Calculated properties

| crystal | symmetry | theory | result |
|---|---|---|---|
| SrCuN | Pnma | r2SCAN+rVV10 with the gap of HSE06, with independent particles | thin-film extinction coefficient (k) at λ = 193 nm 1.27; refractive index n of the film at 193 nm 1.51 |
| Cu2AlBS4 | I-4 | a learned potential, quasi-harmonic to first order, on a structure that the potential relaxed and DFT didn't | αc (300 K, MLIP) -0.8 10⁻⁶/K |
| SnTe2 | P-3m1 | Meep, on r2SCAN | wire-grid extinction ratio (ER) at λ = 365 nm 24.3 dB; TM transmittance of the wire-grid polarizer at 365 nm 68 % |
| Ca2Au7Al3 | P2/m | DFT (r2SCAN) | ΔHf -0.59 eV/atom |